First-principles data

Crystal & Space group & Method & Result \\
\hline
Pd$_9$MnLa$_2$ & P4/mmm & r2SCAN with spin–orbit coupling & magnetic anisotropy constant 0.015 MJ/m³; magnetic anisotropy energy 0.020 meV per magnetic atom \\
Fe$_7$Ge$_3$ & C2/m & r2SCAN with spin–orbit coupling & magnetic anisotropy constant 0.37 MJ/m³; magnetic anisotropy field 0.54 T \\
FeMo$_3$ & Cmmm & r2SCAN with spin–orbit coupling & magnetic anisotropy constant 0.60 MJ/m³; magnetic anisotropy energy 0.22 meV per magnetic atom \\
Pd$_{15}$Mn$_4$Mg & P4/mmm & r2SCAN with spin–orbit coupling & magnetic anisotropy constant -0.25 MJ/m³; magnetic anisotropy energy -0.12 meV per magnetic atom \\
Y4HfCo5 & P4/mmm & r2SCAN with spin–orbit coupling & magnetic anisotropy constant -0.31 MJ/m³; magnetic anisotropy energy -0.071 meV per magnetic atom \\
Ta2FeCo9 & P4/mmm & r2SCAN with spin–orbit coupling & magnetic anisotropy constant -0.53 MJ/m³; magnetic anisotropy energy -0.047 meV per magnetic atom \\
MnVTi & Amm2 & r2SCAN with spin–orbit coupling & magnetic anisotropy constant 0.0081 MJ/m³; magnetic anisotropy energy 0.0014 meV per magnetic atom \\
norbergite-type Fe$_3$BO$_6$ & - & r2SCAN with spin–orbit coupling & magnetic anisotropy constant 0.014 MJ/m³; magnetic anisotropy energy 0.0028 meV per magnetic atom \\